Calculated properties

- In3ZrHf2 in Cmmm: DFT (r2SCAN) average QTAIM charge of Hf 0.78 e, average QTAIM charge of Zr 0.89 e, average QTAIM charge of In -0.82 e
- SrPt2In5 in Immm: DFT (r2SCAN) average QTAIM charge of Sr 1.45 e, average QTAIM charge of Pt -1.43 e, average QTAIM charge of In 0.28 e
- Cu4ScP2 in R-3m: DFT (r2SCAN) average QTAIM charge of Sc 1.63 e, average QTAIM charge of Cu 0.13 e, average QTAIM charge of P -1.07 e
- Sc5Rh6Au in Immm: DFT (r2SCAN) average QTAIM charge of Sc 1.58 e, average QTAIM charge of Rh -1.20 e, average QTAIM charge of Au -0.72 e
- YAgNa2Br6 in R3: r²SCAN+rVV10 average QTAIM charge of Na 0.87 e, average QTAIM charge of Ag 0.56 e, average QTAIM charge of Y 2.09 e, average QTAIM charge of Br -0.73 e
- Ga6Rh5Ni in C2/m: DFT (r2SCAN) average QTAIM charge of Ni -0.22 e, average QTAIM charge of Rh -0.69 e, average QTAIM charge of Ga 0.61 e
- BiTeO4 in Cc: DFT (r2SCAN) average QTAIM charge of Bi 2.06 e, average QTAIM charge of Te 2.92 e, average QTAIM charge of O -1.24 e
- In2Rh3Hf2 in R-3m: DFT (r2SCAN) average QTAIM charge of Hf 1.69 e, average QTAIM charge of Rh -1.31 e, average QTAIM charge of In 0.28 e
- Ta3HfN6 in P2_1/m: DFT (r2SCAN) average QTAIM charge of Hf 2.34 e, average QTAIM charge of Ta 2.57 e, average QTAIM charge of N -1.68 e
- Ir3SrSi7 in R-3c: DFT (r2SCAN) average QTAIM charge of Sr 1.33 e, average QTAIM charge of Ir -1.62 e, average QTAIM charge of Si 0.50 e
- GdI4 in C2/m: r²SCAN+rVV10 average QTAIM charge of Gd 1.87 e, average QTAIM charge of I -0.47 e
- Au6Pd5Fe in Immm: DFT (r2SCAN) average QTAIM charge of Fe 0.96 e, average QTAIM charge of Pd 0.01 e, average QTAIM charge of Au -0.16 e
- SnAu3Mg2Y3 in Amm2: DFT (r2SCAN) average QTAIM charge of Y 1.70 e, average QTAIM charge of Mg 1.47 e, average QTAIM charge of Au -2.46 e, average QTAIM charge of Sn -0.67 e
- PbKO2 in P-1: DFT (r2SCAN) average QTAIM charge of K 0.83 e, average QTAIM charge of Pb 1.59 e, average QTAIM charge of O -1.21 e
- Zr5C4N in Immm: DFT (r2SCAN) average QTAIM charge of Zr 2.02 e, average QTAIM charge of C -2.06 e, average QTAIM charge of N -1.87 e
- Y4SbAsTe2 in P2/m: r²SCAN+rVV10 average QTAIM charge of Y 1.71 e, average QTAIM charge of Sb -1.88 e, average QTAIM charge of As -2.03 e, average QTAIM charge of Te -1.47 e
- Ga4Au4La in P4_2/nmc: DFT (r2SCAN) average QTAIM charge of La 1.68 e, average QTAIM charge of Au -0.89 e, average QTAIM charge of Ga 0.47 e
- FeLiSi2O6 pyroxene in C2/c: r²SCAN+U average QTAIM charge of Li 0.92 e, average QTAIM charge of Fe 2.00 e, average QTAIM charge of Si 3.34 e, average QTAIM charge of O -1.60 e
- Os2Nb2La in I4/mmm: DFT (r2SCAN) average QTAIM charge of La 1.49 e, average QTAIM charge of Nb 1.00 e, average QTAIM charge of Os -1.75 e
- V4As2N in Pbam: DFT (r2SCAN) average QTAIM charge of V 1.06 e, average QTAIM charge of As -1.23 e, average QTAIM charge of N -1.77 e
- Ag3TeS4 in Pmn2_1: r²SCAN+rVV10 average QTAIM charge of Ag 0.46 e, average QTAIM charge of Te 1.20 e, average QTAIM charge of S -0.64 e
- RhLa2Se in Cmcm: r²SCAN+rVV10 average QTAIM charge of La 1.44 e, average QTAIM charge of Rh -1.52 e, average QTAIM charge of Se -1.37 e
- AlGaPt6Ba2 in R-3m: DFT (r2SCAN) average QTAIM charge of Ba 1.38 e, average QTAIM charge of Pt -0.91 e, average QTAIM charge of Ga 0.65 e, average QTAIM charge of Al 2.05 e
- Sr2CoSbO6 in I4/mmm: r²SCAN+U average QTAIM charge of Sr 1.64 e, average QTAIM charge of Co 1.81 e, average QTAIM charge of Sb 3.07 e, average QTAIM charge of O -1.36 e
- Sr3EuN2Cl2 in Cm: DFT (r2SCAN) average QTAIM charge of Sr 1.44 e, average QTAIM charge of Eu 1.39 e, average QTAIM charge of N -1.98 e, average QTAIM charge of Cl -0.87 e
- Sr2Pd2Pt2P3 in I-4m2: DFT (r2SCAN) average QTAIM charge of Sr 1.43 e, average QTAIM charge of Pd -0.20 e, average QTAIM charge of Pt -0.67 e, average QTAIM charge of P -0.37 e
- GaRu2CoSc4 in R-3m: DFT (r2SCAN) average QTAIM charge of Sc 1.48 e, average QTAIM charge of Co -1.10 e, average QTAIM charge of Ru -1.87 e, average QTAIM charge of Ga -1.07 e
- LaBaTlBr6 in P-31c: r²SCAN+rVV10 average QTAIM charge of Tl 0.73 e, average QTAIM charge of Ba 1.58 e, average QTAIM charge of La 2.02 e, average QTAIM charge of Br -0.72 e
- Rh2Mg3Y2 in C2/m: DFT (r2SCAN) average QTAIM charge of Y 1.55 e, average QTAIM charge of Mg 1.07 e, average QTAIM charge of Rh -3.15 e
- BiLaK2O4 in P2/m: DFT (r2SCAN) average QTAIM charge of K 0.81 e, average QTAIM charge of La 2.05 e, average QTAIM charge of Bi 1.77 e, average QTAIM charge of O -1.36 e
- Zn2CuMgBa2 in Ibam: DFT (r2SCAN) average QTAIM charge of Ba 1.01 e, average QTAIM charge of Mg 1.11 e, average QTAIM charge of Cu -0.51 e, average QTAIM charge of Zn -1.31 e
- C10H11FeN4O3S in P-1: r²SCAN+rVV10 average QTAIM charge of Fe 1.24 e, average QTAIM charge of C 0.25 e, average QTAIM charge of O -0.70 e, average QTAIM charge of N -0.65 e, average QTAIM charge of H 0.11 e, average QTAIM charge of S -0.17 e